Calculations on Ba<sub>3</sub>Mn<sub>2</sub>O<sub>8</sub> (barium hypomanganate) [R-3m] with r2SCAN+U yield a formation energy per atom of -2.5 eV/atom.

With r2SCAN, we obtain for BBaLiO<sub>3</sub> [P2<sub>1</sub>/c] a formation energy per atom of -2.8 eV/atom.